Computed values

MACE-MPA-0 (machine-learned potential) predicts that Cu2 Li1 Sc2 (I4/mmm) has an atomic volume of 17.8 Å³ per atom.
HSE06+D3(BJ) gives C18H12N2S2 (P-1) (at 2 GPa) an atomic volume of 9.4 Å³ per atom.
LDA (VWN) predicts that CoNiW2P4 (P-3m1) (at 3 GPa) has an electronic density of states near the Fermi level (within about 0.2 eV) of 0.321 states/eV per atom.
vdW-DF3-opt1 predicts that ordered In0.4Al0.6N (C2/m) (+2% biaxial strain in the (001) plane) has a calculated electronic band gap of 1.77 eV.